Computed values

## hexagonal CaRh3SnSi (space group P-6m2, hexagonal), 119Sn Mössbauer spectroscopy
DFT (r2SCAN) results
isomer shift against CaSnO3 or SnO2 (Sn): 1.67 mm/s
quadrupole splitting (Sn): 0.95 mm/s
field gradient Vzz (Sn): -11.5 ×10²¹ V/m²
field gradient's asymmetry (Sn): 0.00

## Ba2Ag2Sn (space group C2/c), 119Sn Mössbauer spectrum
DFT (r2SCAN) results
isomer shift against CaSnO3 or SnO2 (Sn): 1.87 mm/s
quadrupole splitting (Sn): -0.63 mm/s
field gradient Vzz (Sn): 7.65 ×10²¹ V/m²
field gradient's asymmetry (Sn): 0.03